First-principles data

Compound & Symmetry & System & Theory & Remark & Result \\
\hline
2H-SiC & P63mc & -2.4% uniaxial strain along [0001] & PET-MAD-S 1.6 (machine-learned potential) & - & E$_{strained}$ − E$_{unstrained}$ 9.437 meV/atom; axial stress under uniaxial loading (tensile positive) -12.22 GPa \\
germanium carbide (GeC) & R-3m, rhombohedral & +2.4% equibiaxial strain in (0001) & PBE+D3(BJ) & - & E$_{strained}$ − E$_{unstrained}$ 18.02 meV/atom; avg. in-plane stress (+ = tension) 9.155 GPa \\
scandium indium nitride ScInN$_2$ & R3m, rhombohedral & +2.25% uniaxial deformation along [11-20], cell otherwise fixed & DFT (PBE) & - & E$_{strained}$ − E$_{unstrained}$ 4.846 meV/atom; axial stress under uniaxial loading (tensile positive) 4.640 GPa \\
Ti$_2$CS & P6$_3$/mmc, hexagonal & -2% equibiaxial strain in (0001) & PET-OMat-S (machine-learned potential) & - & E$_{strained}$ − E$_{unstrained}$ 11.21 meV/atom; avg. in-plane stress (+ = tension) -7.391 GPa \\
sphalerite zinc telluride & - & +3% equibiaxial strain in (001) & DFT (PBE) & - & E$_{strained}$ − E$_{unstrained}$ 9.191 meV/atom; avg. in-plane stress (+ = tension) 1.656 GPa \\
magnesium zinc selenide MgZnSe$_2$ & R-3m, rhombohedral & [11-20], [0001] shear strain component = +2.25% & SevenNet-l3i5 (machine-learned potential) & - & E$_{strained}$ − E$_{unstrained}$ 0.339 meV/atom; τ 0.261 GPa \\
fcc calcium & Fm-3m, cubic & [001], [110] shear strain component = +4.5% & PET-OMat-S (machine-learned potential) & - & E$_{strained}$ − E$_{unstrained}$ 3.700 meV/atom; τ 0.628 GPa \\
zinc-blende gallium arsenide & - & -1.2% equibiaxial strain in (001) & PET-MAD-S 1.6 (machine-learned potential) & - & E$_{strained}$ − E$_{unstrained}$ 2.313 meV/atom; avg. in-plane stress (+ = tension) -1.336 GPa \\
zinc-blende aluminum phosphide & - & +2% [001] uniaxial strain & GFN1-xTB (tight binding) & - & E$_{strained}$ − E$_{unstrained}$ 1.837 meV/atom; axial stress under uniaxial loading (tensile positive) 1.374 GPa \\
CaC2-type barium peroxide & - & [110], [001] shear strain component = +1.5% & PET-MAD-S 1.6 (machine-learned potential) & - & E$_{strained}$ − E$_{unstrained}$ 0.364 meV/atom; τ 0.472 GPa \\
carbon (C) & Fd-3m, cubic & +1.6% equibiaxial strain in (001) & AIREBO (force field) & - & E$_{strained}$ − E$_{unstrained}$ 10.32 meV/atom; avg. in-plane stress (+ = tension) 17.65 GPa \\
D022 VAl3 & I4/mmm & +3% biaxial strain in the (001) plane & MACE-MPA-0 (machine-learned potential) & - & E$_{strained}$ − E$_{unstrained}$ 19.77 meV/atom; avg. in-plane stress (+ = tension) 6.816 GPa \\
cadmium chloride (CdCl$_2$) & R-3m, rhombohedral & +2.4% uniaxial deformation along [11-20], cell otherwise fixed & PBE+D4 & - & E$_{strained}$ − E$_{unstrained}$ 2.335 meV/atom; axial stress under uniaxial loading (tensile positive) 1.194 GPa \\
rock-salt calcium selenide & - & +2.4% equibiaxial strain in (001) & DFT-LDA & - & E$_{strained}$ − E$_{unstrained}$ 11.67 meV/atom; avg. in-plane stress (+ = tension) 2.971 GPa \\
β-tin & - & -2.4% equibiaxial strain in (001) & GFN1-xTB (tight binding) & - & E$_{strained}$ − E$_{unstrained}$ 22.43 meV/atom; avg. in-plane stress (+ = tension) -7.322 GPa \\
Pt$_2$Ga$_3$ intermetallic & P-3m1, trigonal & +0.75% equibiaxial strain in (0001) & PET-MAD-S 1.6 (machine-learned potential) & - & E$_{strained}$ − E$_{unstrained}$ 0.976 meV/atom; avg. in-plane stress (+ = tension) 1.243 GPa \\
zinc-blende aluminum arsenide & - & +1.5% [111] uniaxial strain & LAK & - & E$_{strained}$ − E$_{unstrained}$ 2.329 meV/atom; axial stress under uniaxial loading (tensile positive) 2.122 GPa \\
beryllium telluride (BeTe) & F-43m, cubic & +0.75% equibiaxial strain in (001) & PET-OMAD-S (machine-learned potential) & - & E$_{strained}$ − E$_{unstrained}$ 0.782 meV/atom; avg. in-plane stress (+ = tension) 0.743 GPa \\
B2AsSb & P-4m2 & +2% biaxial strain in the (100) plane & PET-OMat-S (machine-learned potential) & - & E$_{strained}$ − E$_{unstrained}$ 10.26 meV/atom; avg. in-plane stress (+ = tension) 4.980 GPa \\
NiAs-type nickel antimonide & - & -3% [0001] uniaxial strain & SevenNet-l3i5 (machine-learned potential) & - & E$_{strained}$ − E$_{unstrained}$ 6.178 meV/atom; axial stress under uniaxial loading (tensile positive) -3.825 GPa \\
cubic barium fluoride & - & -2.4% [001] uniaxial strain & DFT (PBEsol) & - & E$_{strained}$ − E$_{unstrained}$ 2.359 meV/atom; axial stress under uniaxial loading (tensile positive) -1.596 GPa \\
δ-HAlO$_2$ & Pmn2$_1$, orthorhombic & -1.5% equibiaxial strain in (001) & DFT (PBE) & - & E$_{strained}$ − E$_{unstrained}$ 4.135 meV/atom; avg. in-plane stress (+ = tension) -6.334 GPa \\
indium monotelluride-II & - & -3% equibiaxial strain in (111) & vdW-DF-C09 & doubtful & E$_{strained}$ − E$_{unstrained}$ 10.85 meV/atom \\
C11b TaNi$_2$ & - & +2% uniaxial deformation along [110], cell otherwise fixed & PET-MAD-S 1.6 (machine-learned potential) & - & E$_{strained}$ − E$_{unstrained}$ 5.627 meV/atom; axial stress under uniaxial loading (tensile positive) 6.891 GPa \\
GaAl$_2$P$_2$As & P3m1, trigonal & +2% equibiaxial strain in (0001) & PET-MAD-S 1.6 (machine-learned potential) & - & E$_{strained}$ − E$_{unstrained}$ 8.730 meV/atom; avg. in-plane stress (+ = tension) 3.201 GPa \\
SiSn & P6$_3$mc, hexagonal & +1.5% equibiaxial strain in (0001) & AM05 & - & E$_{strained}$ − E$_{unstrained}$ 4.714 meV/atom; avg. in-plane stress (+ = tension) 1.907 GPa \\
PtS & P42/mmc & -1.5% biaxial strain in the (001) plane & r²SCAN+rVV10 & - & E$_{strained}$ − E$_{unstrained}$ 4.594 meV/atom; avg. in-plane stress (+ = tension) -2.594 GPa \\
gold (Au) & Fm-3m, cubic & +1.5% equibiaxial strain in (110) & MACE-MPA-0 (machine-learned potential) & - & E$_{strained}$ − E$_{unstrained}$ 3.075 meV/atom; avg. in-plane stress (+ = tension) 1.885 GPa \\
zinc-blende ZnO & - & (111)-plane biaxial strain: +4.5%, cell clamped out of plane & PBE+D3 & - & E$_{strained}$ − E$_{unstrained}$ 43.01 meV/atom; avg. in-plane stress (+ = tension) 11.41 GPa \\
gahnite (zinc aluminate) & - & +2.4% uniaxial deformation along [001], cell otherwise fixed & PET-OMat-S (machine-learned potential) & - & E$_{strained}$ − E$_{unstrained}$ 4.799 meV/atom; axial stress under uniaxial loading (tensile positive) 6.382 GPa \\
cadmium zinc sulfide CdZnS$_2$ & P-4m2, tetragonal & +2.4% equibiaxial strain in (001) & PET-OMAD-S+D3(BJ) (machine-learned potential) & - & E$_{strained}$ − E$_{unstrained}$ 4.747 meV/atom; avg. in-plane stress (+ = tension) 1.452 GPa \\
YScAlN3 & P3m1 & -3% biaxial strain in the (0001) plane, other dimensions held & DFT (r2SCAN) & - & E$_{strained}$ − E$_{unstrained}$ 36.04 meV/atom; avg. in-plane stress (+ = tension) -17.44 GPa \\